First-principles data

Compound  Space group  Theory  ΔHf [eV per atom]
Mg₂CuI₆  C2/m  r2SCAN+rVV10  -1.09
HfTe₃  P2₁/m  r2SCAN+D3(BJ)  -0.73